Simulation summary

crystal; symmetry; functional; result
LaPt2Au3; P6/mmm, No. 191; r²SCAN; "EFG V_zz (La) 16.5 ×10²¹ V/m²; La-site field-gradient asymmetry parameter 0.00; magnitude of e²qQ/h at the La site 82.3 MHz; highest nuclear quadrupole resonance frequency of lanthanum 17.6 MHz"
Sr3InGaSi2; Imm2; r²SCAN; "interband contribution to ε_2 at 0.5 eV 6.2; interband contribution to ε_2 at 0.75 eV 7.8; interband contribution to ε_2 at 1 eV 11; interband contribution to ε_2 at 1.25 eV 9.8; interband contribution to ε_2 at 1.5 eV 10; interband contribution to ε_2 at 2 eV 11"
PaIrSi2; Cmcm; r²SCAN; "minimum iridium–silicon bond distance d_min 2.34 Å; minimum protactinium–silicon bond distance d_min 3.07 Å"
Ba2Pt6AlAs; R-3m; r²SCAN; ΔH_f -0.8 eV atom⁻¹